DFT results

Within EAM (force field), the Co1 Fe1 Pd1(110) surface (I4mm) (film thickness 9.7 Å) is found to have a surface energy of 1.8 J/m2.
The (110) surface of rock-salt TiN (Fm-3m) (4.5 Å film) was studied in WC (remark: doubtful: it includes the strain energy of another functional's geometry), where its surface energy equals 3.1 J/m2.
the WZ AlAs(11-20) surface (film thickness 4.0 Å) was studied in PET-OMat-S (machine-learned potential), where its surface energy equals 0.6 J/m2.
Within GGA-PBEsol, the CuPt-ordered Ga0.5In0.5As(11-20) surface (R3m) (film thickness 8.3 Å) is found to have a surface energy of 0.6 J/m2.
Within r²SCAN, the antifluorite Mg2Pb(111) surface (film thickness 15.9 Å) (remark: doubtful: it includes the strain energy of another functional's geometry) is found to have a surface energy of 0.5 J/m2.
the C3 Ta2 Zr1(10-10) surface (P-3m1) (film thickness 8.3 Å) was studied in GGA-PBEsol, where its surface energy equals 3.9 J/m2.
Within GGA-PBE, the MnP-type NiSi(100) surface (Pnma) (film thickness 7.6 Å) is found to have a surface energy of 2.1 J/m2.
The (100) surface of RuO2 (P42/mnm) (11.2 Å film) was studied in GGA-PBE (remark: doubtful: it includes the strain energy of another functional's geometry), where its surface energy equals 1.3 J/m2.
the Al2 Ti1(100) surface (Cmmm) (film thickness 5.9 Å) was studied in GGA-PBE (remark: doubtful: it includes the strain energy of another functional's geometry), where its surface energy equals 1.8 J/m2.
the Ga1 Ge1 Li1(11-20) surface (P6_3mc) (film thickness 10.5 Å) was studied in GGA-PBEsol, where its surface energy equals 0.8 J/m2.
The (111) surface of delta-TiH2 (Fm-3m) (15.3 Å film) was studied in GGA-PBE, where its surface energy equals 1.3 J/m2.
Within GGA-PBEsol, the O6 Pb2 Ti1 Zr1(010) surface (Amm2) (film thickness 8.0 Å) is found to have a surface energy of 0.8 J/m2.
the K1 Se2 V1(001) surface (C2/c) (film thickness 5.2 Å) was studied in GGA-PBEsol, where its surface energy equals 0.8 J/m2.
the NiAs-type VP(11-20) surface (film thickness 12.4 Å) was studied in rev-vdW-DF2 (remark: doubtful: it includes the strain energy of another functional's geometry), where its surface energy equals 2.3 J/m2.
the Co2 Mn1 Ni1(110) surface (Pmm2) (film thickness 8.2 Å) was studied in MEAM (force field), where its surface energy equals 1.6 J/m2.
Within AM05, the Ga1 In5 Pt3(100) surface (I-4m2) (film thickness 9.1 Å) (remark: doubtful: it includes the strain energy of another functional's geometry) is found to have a surface energy of 1.0 J/m2.
the Al4 As3 Ga1 Sb2(11-20) surface (R3m) (film thickness 6.3 Å) was studied in LDA (remark: doubtful: it includes the strain energy of another functional's geometry), where its surface energy equals 0.8 J/m2.
Within r²SCAN, the Ca2 P1(11-20) surface (R-3m) (film thickness 10.4 Å) (remark: doubtful: it includes the strain energy of another functional's geometry) is found to have a surface energy of 0.7 J/m2.
the ordered MnS0.5Te0.5(11-20) surface (R3m) (film thickness 8.3 Å) was studied in PET-OMat-S (machine-learned potential), where its surface energy equals 0.3 J/m2.
Within GGA-PBE, the (10-10) surface of α-quartz SiO2 (P3121) (11.6 Å film) is found to have a surface energy of 2.4 J/m2. Experiment gives it a surface energy of 1 J/m² (quartz, single crystal, (10-10) face).
Within r²SCAN, the ordered AlP0.5As0.5(11-20) surface (R-3m) (film thickness 5.5 Å) (remark: doubtful: it includes the strain energy of another functional's geometry) is found to have a surface energy of 1.1 J/m2.
The (001) surface of Pt2GeSi (P21) (5.4 Å film) was studied in GGA-PBEsol, where its surface energy equals 0.8 J/m2.
The (010) surface of In2GaSb2As (Cm) (6.7 Å film) was studied in MACE-MPA-0+D3(BJ) (machine-learned potential), where its surface energy equals 0.6 J/m2.
the ordered Cd0.5Zn0.5O(11-20) surface (R3m) (film thickness 3.4 Å) was studied in GGA-PBE, where its surface energy equals 0.5 J/m2.
the ordered Mg0.5Zn0.5O(010) surface (C2/m) (film thickness 6.0 Å) was studied in GGA-PBE (remark: doubtful: it includes the strain energy of another functional's geometry), where its surface energy equals 1.7 J/m2.
the Ca1 Sb2 Zn2(11-20) surface (P-3m1) (film thickness 6.6 Å) was studied in LDA, where its surface energy equals 0.7 J/m2.
the As1 Co1 Pd1(010) surface (Pnma) (film thickness 5.5 Å) was studied in GGA-PBE, where its surface energy equals 1.3 J/m2.
The (110) surface of chalcopyrite CuGaSe2 (I-42d) (11.9 Å film) was studied in SCAN (remark: doubtful: it includes the strain energy of another functional's geometry), where its surface energy equals 0.4 J/m2.
the ilmenite-type LiNbO3(10-11) surface (R-3) (film thickness 8.7 Å) was studied in rev-vdW-DF2 (remark: doubtful: it includes the strain energy of another functional's geometry), where its surface energy equals 0.9 J/m2.
Within GGA-PBEsol, the (001) surface of rock-salt TiC (Fm-3m) (4.3 Å film) is found to have a surface energy of 2.0 J/m2. As measured, TiC (Fm-3m) has a mean surface energy of 1.19 J/m² (polycrystal).
the ordered Cd0.6Hg0.4Se(100) surface (I-4m2) (film thickness 4.3 Å) was studied in LDA (remark: doubtful: it includes the strain energy of another functional's geometry), where its surface energy equals 0.4 J/m2.
Within SevenNet-l3i5+D3(BJ) (machine-learned potential), the Mg1 O3 Zn2(010) surface (Imm2) (film thickness 9.8 Å) is found to have a surface energy of 1.2 J/m2.